Calculated properties

[r2SCAN meta-GGA] H at the coincidence interface of Al(111) with Ti-terminated TiN(111), one solute atom per 0.90 nm², matched at 13:12 surface cells, rotated by 16.1°, TiN strained by -1.7% and -1.7% (remark: not checked against measurements; an idealized interface, with no sites tried inside the TiN): segregation energy from interstitial solution in bulk aluminum to the energetically most favourable site (negative if bound) = -0.73 eV
[r2SCAN meta-GGA] C at the coincidence interface of Al(111) with Al2-terminated α-Al2O3(0001), one impurity atom per 0.83 nm², near-coincidence match of 3:1 surface cells, in-plane rotation 30°, misfit accommodated by straining Al2O3 2.8% and 2.8% (remark: not checked against measurements; an idealized interface, with no sites tried inside the Al2O3; the interface's composition is only metastable; a lower, rearranged form isn't counted): segregation energy from interstitial solution in bulk aluminum to the energetically most favourable site (negative if bound) = -0.68 eV
[RPBE] O solute atom at the [1-10]-axis Σ11 symmetric tilt CSL boundary on the (113) plane of fcc Al, 1 solute atom per 0.93 nm² (remark: the same calculation in r2SCAN missed its lab check): segregation energy from interstitial solution in bulk aluminum to the energetically most favourable site (negative if bound) = -0.09 eV